First-principles data

Calculations on the (111) surface plane of Ca2RuH6 (Fm-3m) (t_film = 12.3 Å) with HSE12s yield an ionization energy of 4.90 eV.
Calculations on a sheet of H2CoO2 (P-3m1) (1 layer) with LDA yield a calculated band gap of 0.00 eV.
Calculations on Cd substituting for Cu in chalcopyrite CuGaSe2 (I-42d) (1 in 10) with r²SCAN yield a substitution energy of 0.80 eV.
Calculations on Br substituting for Te in Cu3NiTe4 (P-43m) (1 in 16) with r²SCAN yield a density of states within about 0.4 eV of the Fermi level of 0.603 states/eV per atom.